Computed values

Within r²SCAN+rVV10, monoclinic LiCaBrCl$_{2}$ (space group P2$_{1}$/m) is found to have an energy separation between the two highest valence bands of 0.02 eV.